Simulation summary

Within r²SCAN+rVV10, an S atom (in O2S; bonded to 2 O, and to Si of the surface) of reacted SO2 (inserted into a surface Si-Si bond) on Cl/Si(100)-(2×1) (1 ML, one Cl per dimer atom) (θ = 0.85 nm⁻²) (remark: other products may be lower) is found to have a shortest S-O bond distance of 1.48 angstrom, a longest S–O bond of 1.65 angstrom, an adsorbate–substrate bond distance d(S–Si) of 2.25 angstrom and a z − z(top heavy atom of the adsorbate-free surface) of -0.2 angstrom.
An S atom (bonded to 3 O and C) of intact adsorbed MeSO3H on hydroxylated m-HfO2(-111) with terminal and bridging OH coverages of 2.3 and 2.3 nm⁻² (θ = 0.76 nm⁻²) was studied in r²SCAN+rVV10 (remark: at best metastable, as a reacted form is lower), where its shortest S-O bond distance equals 1.45 angstrom, its longest S–O bond equals 1.56 angstrom, its sulfur–carbon bond length equals 1.75 angstrom and its z − z(top heavy atom of the adsorbate-free surface) equals 1.2 angstrom.
Within r²SCAN+rVV10, an S atom (in CH3O3S; bonded to 3 O and C; accepting 2 H bonds from O) of the adsorbed product of the step OH* + MeSO3H → O3SMe* + H2O on hydroxylated α-Al2O3(0001) termination with 15.3 μ-OH/nm² (θ = 0.73 nm⁻²) (remark: the product may have lower forms) is found to have a shortest S-O bond distance of 1.45 angstrom, a longest S–O bond of 1.52 angstrom, a sulfur–carbon bond length of 1.76 angstrom, a minimum H-to-acceptor distance in H-bonds accepted from oxygen donors of 2.58 angstrom and a z − z(top heavy atom of the adsorbate-free surface) of 1.8 angstrom.